Simulation summary

formula & symmetry & method & result \\
\hline
GaInCaO4 & No. 63 & r²SCAN & gallium 4p occupation number per atom 0.8; gallium 4p band centre (filled states only, valence band top at zero) -2.95 eV; oxygen 2p occupation number per atom 5.0; oxygen 2p band centre (filled states only, valence band top at zero) -1.85 eV \\
MgK2CsF5 & No. 71 & r²SCAN & cesium 5p occupation number per atom 5.9; cesium 5p band centre (filled states only, valence band top at zero) -4.71 eV; potassium 3p occupation number per atom 6.0; potassium 3p band centre (filled states only, valence band top at zero) -9.74 eV; fluorine 2p occupation number per atom 5.8; fluorine 2p band centre (filled states only, valence band top at zero) -0.78 eV \\
Al9ZnMg2 & No. 123 & r²SCAN & zinc 3d occupation number per atom 9.9; normalized first moment of the occupied Zn 3d projected density of states about EF -7.88 eV; aluminum 3p occupation number per atom 2.3; normalized first moment of the occupied Al 3p projected density of states about EF -4.05 eV \\
Rh2NbIn & Fm-3m & r²SCAN & indium 5p occupation number per atom 2.3; normalized first moment of the occupied In 5p projected density of states about EF -3.90 eV \\
YBe2B5O11 & No. 33 & r²SCAN & yttrium 4d occupation number per atom 1.0; yttrium 4d band centre (filled states only, valence band top at zero) -2.89 eV; boron 2p occupation number per atom 1.1; boron 2p band centre (filled states only, valence band top at zero) -4.84 eV; oxygen 2p occupation number per atom 4.9; oxygen 2p band centre (filled states only, valence band top at zero) -2.99 eV \\
Rh2CoMgC & No. 123 & r²SCAN & cobalt 3d occupation number per atom 7.7; normalized first moment of the occupied Co 3d projected density of states about EF -2.27 eV; rhodium 4d occupation number per atom 8.2; normalized first moment of the occupied Rh 4d projected density of states about EF -2.89 eV; carbon 2p occupation number per atom 3.3; normalized first moment of the occupied C 2p projected density of states about EF -5.87 eV \\
ZnPd5Sc2 & No. 55 & r²SCAN & scandium 3d occupation number per atom 1.8; normalized first moment of the occupied Sc 3d projected density of states about EF -3.52 eV; palladium 4d occupation number per atom 9.3; normalized first moment of the occupied Pd 4d projected density of states about EF -3.92 eV; zinc 3d occupation number per atom 10; normalized first moment of the occupied Zn 3d projected density of states about EF -7.79 eV \\
Ni21Zr8 & No. 2 & r²SCAN & zirconium 4d occupation number per atom 3.2; normalized first moment of the occupied Zr 4d projected density of states about EF -2.79 eV; nickel 3d occupation number per atom 8.8; normalized first moment of the occupied Ni 3d projected density of states about EF -2.03 eV \\
EuK3Si2O7 & No. 194 & r²SCAN & potassium 3p occupation number per atom 6.0; potassium 3p band centre (filled states only, valence band top at zero) -12.37 eV; europium 5d occupation number per atom 1.3; europium 5d band centre (filled states only, valence band top at zero) -2.85 eV; europium 4f occupation number per atom 6.2; europium 4f band centre (filled states only, valence band top at zero) -0.79 eV \\
Ir3Hf5Y2 & No. 36 & r²SCAN & yttrium 4d occupation number per atom 2.1; normalized first moment of the occupied Y 4d projected density of states about EF -2.03 eV; hafnium 5d occupation number per atom 3.0; normalized first moment of the occupied Hf 5d projected density of states about EF -2.24 eV; iridium 5d occupation number per atom 7.9; normalized first moment of the occupied Ir 5d projected density of states about EF -3.30 eV \\
Fe4Ti2ZrAs4 & No. 6 & r²SCAN & arsenic 4s occupation number per atom 1.6; normalized first moment of the occupied As 4s projected density of states about EF -12.19 eV; arsenic 4p occupation number per atom 3.9; normalized first moment of the occupied As 4p projected density of states about EF -4.32 eV \\
HoNiSn & Pnma & r²SCAN & tin 5p occupation number per atom 3.1; normalized first moment of the occupied Sn 5p projected density of states about EF -2.76 eV \\
InKCs2As2 & No. 72 & r²SCAN+rVV10 & indium 5p occupation number per atom 1.8; arsenic 4s occupation number per atom 1.7; arsenic 4s band centre (filled states only, valence band top at zero) -9.38 eV; arsenic 4p occupation number per atom 4.3; arsenic 4p band centre (filled states only, valence band top at zero) -1.07 eV \\
SnNb3Ti4 & No. 123 & r²SCAN & tin 5p occupation number per atom 3.1; normalized first moment of the occupied Sn 5p projected density of states about EF -3.13 eV \\
In3AuPdSc3 & No. 174 & r²SCAN & indium 5s occupation number per atom 1.2; normalized first moment of the occupied In 5s projected density of states about EF -5.82 eV; indium 5p occupation number per atom 2.4; normalized first moment of the occupied In 5p projected density of states about EF -2.72 eV \\
C16H17ClO2Sn & No. 9 & r²SCAN+rVV10 & tin 5s occupation number per atom 1.1; tin 5s band centre (filled states only, valence band top at zero) -6.10 eV; tin 5p occupation number per atom 1.5; tin 5p band centre (filled states only, valence band top at zero) -2.47 eV; hydrogen 1s occupation number per atom 0.7; hydrogen 1s band centre (filled states only, valence band top at zero) -4.78 eV \\
Ga2In5Ag4 & No. 2 & r²SCAN & silver 4d occupation number per atom 9.8; normalized first moment of the occupied Ag 4d projected density of states about EF -5.20 eV; indium 5s occupation number per atom 1.3; normalized first moment of the occupied In 5s projected density of states about EF -5.20 eV; indium 5p occupation number per atom 2.0; normalized first moment of the occupied In 5p projected density of states about EF -3.45 eV \\
EuLiSiO4 & No. 14 & r²SCAN & oxygen 2p occupation number per atom 5.1; oxygen 2p band centre (filled states only, valence band top at zero) -2.43 eV \\
α-SnPdYb & - & r²SCAN & ytterbium 5d occupation number per atom 1.9; normalized first moment of the occupied Yb 5d projected density of states about EF -3.33 eV; ytterbium 4f occupation number per atom 13.7; normalized first moment of the occupied Yb 4f projected density of states about EF -0.30 eV; palladium 4d occupation number per atom 9.3; normalized first moment of the occupied Pd 4d projected density of states about EF -3.39 eV \\
ordered Mg0.25Zn0.75 & No. 194 & r²SCAN & zinc 3d occupation number per atom 10; normalized first moment of the occupied Zn 3d projected density of states about EF -8.08 eV \\
AuPd3Y2Si4 & No. 115 & r²SCAN & yttrium 4d occupation number per atom 2.2; normalized first moment of the occupied Y 4d projected density of states about EF -2.63 eV; palladium 4d occupation number per atom 9.2; normalized first moment of the occupied Pd 4d projected density of states about EF -4.38 eV; gold 5d occupation number per atom 9.5; normalized first moment of the occupied Au 5d projected density of states about EF -5.76 eV \\
SnGa2In2 & No. 127 & r²SCAN & gallium 4p occupation number per atom 2.0; normalized first moment of the occupied Ga 4p projected density of states about EF -3.85 eV; tin 5s occupation number per atom 1.5; normalized first moment of the occupied Sn 5s projected density of states about EF -6.48 eV; tin 5p occupation number per atom 2.2; normalized first moment of the occupied Sn 5p projected density of states about EF -3.21 eV \\
Cu3Pt12Fe & No. 123 & r²SCAN & iron 3d occupation number per atom 6.4; normalized first moment of the occupied Fe 3d projected density of states about EF -4.15 eV; platinum 5d occupation number per atom 9.0; normalized first moment of the occupied Pt 5d projected density of states about EF -3.51 eV; copper 3d occupation number per atom 9.7; normalized first moment of the occupied Cu 3d projected density of states about EF -2.32 eV \\
NaC2N3 & No. 14 & r²SCAN & carbon 2p occupation number per atom 2.0; carbon 2p band centre (filled states only, valence band top at zero) -5.29 eV; nitrogen 2p occupation number per atom 3.7; nitrogen 2p band centre (filled states only, valence band top at zero) -3.21 eV \\